r²SCAN gives cubic UNb$_3$ (space group Fm-3m) a formation enthalpy of 0.11 eV atom⁻¹.
DD-r²SCANH with spin-orbit coupling predicts that tetragonal Rb$_2$YBrF$_4$ (space group P4/mmm) has an energy by which the lowest direct gap exceeds the band gap with the DD-r2SCANH functional of 0.00 eV.
spin-polarised G₀W₀@HSE06 (with PBE+U's spin-orbit coupling added) predicts that trigonal NiBr$_2$Cl$_2$ (space group P-3m1) (start: HSE06) has a QP band gap E$_g$ (G0W0/HSE06, with SOC) of 2.30 eV, a conduction band edge spin splitting (HSE06+G0W0 with SOC) of 0.96 eV and an offset of the lowest unoccupied d level above the conduction band edge from HSE06-based G₀W₀ including spin-orbit coupling of 0.00 eV.
r²SCAN predicts that monoclinic Sc$_3$Ta$_2$N$_6$ (space group C2/m) has a volumetric mass density of 7.54 g/cm3, a formation energy with respect to competing phases of 65 meV per atom, an energy of cohesion of 6.89 eV atom⁻¹ and a DOS(E$_F$) of 0.20 per eV per atom.
GGA-PBEsol predicts that tetragonal CsLi$_2$AsS$_4$ (space group I-42m) has a magnetization M of 0.00 μB/atom.
r²SCAN gives orthorhombic BaZnBi$_2$ (space group Imm2) a magnetization M of 0.00 μB/atom.
r²SCAN gives orthorhombic Sr$_2$Ca$_2$Mn$_3$O$_9$ (space group Imm2) a volumetric mass density of 4.77 g/cm3, a formation energy with respect to competing phases of 40 meV per atom and an energy of cohesion of 5.36 eV atom⁻¹.
HSE gives monoclinic KAgAu$_2$Se$_2$ (space group C2/c) a magnetization M of 0.00 μB/atom.
r²SCAN gives tetragonal Pd$_5$Ag$_3$Sn$_2$ (space group I4/m) a G-modulus of 21 GPa and a Young modulus of 61 GPa.
PBEsol, quasi-harmonic to first order predicts that hexagonal LiSc$_2$CoSi$_2$ (space group P-62m) has an orientationally averaged linear TEC α at room temperature (GGA-PBEsol) of 11.2 ×10⁻⁶ K⁻¹, a linear thermal expansivity α averaged from 300 K to 1000 K using the PBEsol functional of 12.5 ×10⁻⁶ K⁻¹, an average Grüneisen parameter at room temperature (PBEsol) of 1.40, an a-axis thermal expansion coefficient at room temperature (PBEsol) of 12.7 ×10⁻⁶ K⁻¹, a b-axis coefficient of thermal expansion α$_b$ at room temperature calculated with PBEsol of 12.7 ×10⁻⁶ K⁻¹ and a CTE ∥ c at room temperature (PBEsol) of 8.3 ×10⁻⁶ K⁻¹.
r²SCAN gives tetragonal Y$_2$Rh$_3$PtSi$_4$ (space group P4/nmm) a magnetization M of 0.00 μB/atom.
r²SCAN+D4 gives monoclinic LuO(OH) (space group P2$_1$/m) an average volume per atom of 10.3 Å³ per atom.